At the rVV10 level, Zn substituting for In (6-fold site) in In2HfSe3 [P21/m] (1 in 8) shows a substitution energy of 0.9 eV. At the HSE06 hybrid DFT level, Te substituting for Br in CuGaBr4 [I-4] (1 in 20) shows a substitution energy of 1.8 eV. According to DFT (PBEsol), Te substituting for As in Li2ThAs2 [P-3m1] (1 in 18) (remark: doubtful) has a substitution energy of 0.0 eV. At the DFT (PBEsol) level, Se substituting for Ti in half-Heusler TiPtGe [F-43m] (1 in 8) shows a substitution energy of 2.7 eV. According to DFT (PBEsol), a Zn substitutional on Mn in Al₂CoIr₂MnTi₂ [#115] (site fraction 1/4) has a substitution energy of 0.7 eV. At the r2SCAN+rVV10 level, a P substitutional on Te (site 2 of 2) in Ge₈SSe₅Te₂ [#6] (site fraction 1/4) shows a substitution energy of 0.9 eV. According to r2SCAN+D3(BJ), a Se substitutional on S (site 1 of 6) in MoWNbS₆ [#156] (site fraction 1/24) has a substitution energy of 0.6 eV. According to DFT (PBEsol), Pb substituting for Sn in YRh2Sn [P4/mmm] (1 in 8) has a substitution energy of 0.9 eV. According to r2SCAN+SOC, a La substitutional on Sr in PtSr₃ [#149] (site fraction 1/18) (remark: doubtful: it includes the strain energy of another functional's geometry) has a substitution energy of 0.0 eV. According to r2SCAN+rVV10, P substituting for Se (site 2 of 2) in Hg4SSe3 [Pmn21] (1 in 12) (remark: doubtful: it includes the strain energy of another functional's geometry) has a substitution energy of 1.4 eV. At the PET-MAD-S 1.6 (machine-learned potential) level, Hg substituting for Ga in GaBP2 [Pmc21] (1 in 8) shows a substitution energy of 1.9 eV. According to vdW-DF3-opt1, Ga substituting for Tl in K2TlInO4 [P2/m] (1 in 6) has a substitution energy of -2.3 eV. At the WC level, a Sb substitutional on Te (site 2 of 3) in Cd₃SeTe₂ [#115] (site fraction 1/8) (remark: doubtful: it includes the strain energy of another functional's geometry) shows a substitution energy of 1.5 eV. At the PET-OMat-S (machine-learned potential) level, a Ru substitutional on Pd in PdTiGe [#157] (site fraction 1/9) shows a substitution energy of 0.2 eV. According to HSE06 hybrid DFT, Fe substituting for Sn (3-fold site) in Sn3O4 [P21/c] (1 in 12) (remark: doubtful: it includes the strain energy of another functional's geometry) has a substitution energy of 0.5 eV. At the PET-MAD-S 1.6 (machine-learned potential) level, a Ge substitutional on C in AlTi₃C₂ MAX phase (site fraction 1/16) shows a substitution energy of 3.8 eV. According to SCAN+rVV10, a substitutional Rh impurity in Si-III (site fraction 1/64) (remark: doubtful: it includes the strain energy of another functional's geometry) has a substitution energy of -0.4 eV. According to r2SCAN meta-GGA, a Bi substitutional on Co in Co₄B₆O₁₃ [#217] (site fraction 1/8) (remark: not the ground state; doubtful: the run may have ended in a false, metastable or unconverged electronic or spin state) has a substitution energy of 2.0 eV. According to AM05, a C substitutional on P in Ba₄GeP [#123] (site fraction 1/4) (remark: doubtful: it includes the strain energy of another functional's geometry) has a substitution energy of 4.7 eV. At the HSE06 hybrid DFT level, a Bi substitutional on Mg in LaMgNO [#29] (site fraction 1/8) shows a substitution energy of 5.7 eV. According to r2SCAN meta-GGA, a B substitutional on Ga (site 2 of 3) in Ga₅In₂Sb₇ [#119] (site fraction 1/10) has a substitution energy of 2.0 eV. According to r2SCAN meta-GGA, a Cl substitutional on S (site 1 of 2) in Zr₆B₂CS₃ [#2] (site fraction 1/9) has a substitution energy of 0.9 eV. At the r2SCAN+rVV10 level, Co substituting for Pd in Pd2AgZn [Fm-3m] (1 in 16) (remark: doubtful: the run may have ended in a false, metastable or unconverged electronic or spin state) shows a substitution energy of 1.9 eV. According to DFT-LDA, a Sc substitutional on W in WO₂ [#225] (site fraction 1/8) (remark: doubtful: it includes the strain energy of another functional's geometry) has a substitution energy of -6.6 eV. According to HSE06 hybrid DFT, a Re substitutional on Lu in M-type TaLuO₄ [#15] (site fraction 1/4) has a substitution energy of 9.6 eV. At the r2SCAN meta-GGA level, a Cl substitutional on Se in Pd₄LaSe₂ [#136] (site fraction 1/8) shows a substitution energy of 0.5 eV. At the r2SCAN+D3(BJ) level, a S substitutional on O (2-fold site) in Al₅N₃O₃ [#25] (site fraction 1/12) shows a substitution energy of 3.2 eV. At the AM05 level, a Sn substitutional on Si (site 5 of 5) in NiCo₂HfSi₅ [#156] (site fraction 1/20) (remark: doubtful: it includes the strain energy of another functional's geometry) shows a substitution energy of 1.1 eV. At the r2SCAN meta-GGA level, a Ge substitutional on Sn in SnSr₄O₆ [#167] (site fraction 1/4) shows a substitution energy of 0.0 eV. At the DFT (PBEsol) level, a Ce substitutional on Nb in NbS [#156] (site fraction 1/18) shows a substitution energy of -0.2 eV. According to SG4, La substituting for Ca in Ca2RuZn3 [R-3m] (1 in 8) has a substitution energy of -0.2 eV. According to r2SCAN meta-GGA, a S substitutional on O (next to 2 B) in YBO₂Se [#36] (site fraction 1/12) has a substitution energy of 4.1 eV.